Calculated properties

A surface Ru atom (bonded to 9 Ru, and to C and W of the adsorbate; level with the adsorbate-free surface's top heavy atom; one of 2 alike) beside the adsorbed product of the step W(CO)5* → W(CO)4* + CO* (earlier: W(CO)6 dissociates at its bond to CO) on pristine Ru(0001) (adsorbate coverage of 0.99 per nm²) was studied in r2SCAN+rVV10 (remark: the product may have lower forms), where its length of the shortest ruthenium–ruthenium bond equals 2.63 Å, its max. Ru-Ru bond distance equals 2.75 Å, its surface–adsorbate Ru–C bond length equals 2.09 Å and its surface–adsorbate Ru–W bond length equals 2.59 Å.